Calculated properties

| Compound | Space group | Case | Theory | Remark | Result |
|---|---|---|---|---|---|
| InGaZnO4 (indium gallium zinc oxide) | P2/m | point defect N_O, cation-ordered structure, O site coordinated by 2 Ga + 2 Zn, average distance 1.99 Å, total magnetic moment 1 μB for q = +2 and 2 μB for q = +1, metastable configuration for q = +1 | DD-r²SCAN | one charge is never the lowest (negative U); such barriers missed their lab check, and real ones can be far lower | classical barrier to hole trapping by the defect in charge state +1, from configuration-coordinate curves 1.44 eV |
| a-Al2O3 (7.2 OH/nm²) | - | reaction pyrrole → NC4H4* + H* (by N-H scission), A = 1.11 nm², P = 10 Pa | transition-state theory on ωB97M-V//r²SCAN+rVV10 | r2SCAN+rVV10 missed its lab check on sticking probabilities; includes a surface proton's move; one patch of a glass that a learned potential made; the product can fall back, so it assumes a further step that takes 1 s; the slab has a lower form; with estimated vibrations | log10 of the site-normalized net reaction rate in s⁻¹ at 150 °C, with competing channels neglected -16.4; log10 of the site-normalized net reaction rate in s⁻¹ at 250 °C, with competing channels neglected -15.9; log10 of the site-normalized net reaction rate in s⁻¹ at 350 °C, with competing channels neglected -15.6; log10 of the site-normalized net reaction rate in s⁻¹ at 450 °C, with competing channels neglected -15.4 |
| Ta2Si (ditantalum silicide) | I4/mcm | - | r²SCAN + Boltzmann transport with electron-phonon scattering | this method missed its lab check | ρ_ph along the a axis at 295 K 42.8 micro-ohm cm; phonon-limited electrical resistivity along c at 295 K 27.9 micro-ohm cm; resistivity due to phonon scattering at T = 295 K (1/σ_avg, with σ averaged over directions) 36.4 micro-ohm cm; electron mean free path λ at 295 K, from the ρλ product and the phonon-limited resistivity 4.50 nm |
| reaction Ir(cyclo[C(CHCH3)CHCHCHCH])* → Ir* + cyclo[C(CHCH3)CHCHCHCH]* on Ir(111) precovered with 5.8 O per nm² | - | 1.03 nm² surface supercell | harmonic transition-state theory on rev-vdW-DF2 | this method missed its lab check on clean surfaces' barriers; the path may rise further; only an estimate, as no saddle converged | log10 of the forward rate coefficient in s⁻¹ at 200 °C -6.4; log10 of the forward rate coefficient in s⁻¹ at 300 °C -3.5; log10 of the forward rate coefficient in s⁻¹ at 400 °C -1.5; base-10 logarithm of the per-site reverse rate constant in s⁻¹ at 300 °C and unit coverages -4.0 |